Simulation summary

CsAlSiO4 [P31c, #159], gap: HSE06, wavelength: 589, thickness: 500
functional: r2SCAN with independent particles and HSE06's gap
IPA optical dielectric constant: 2.50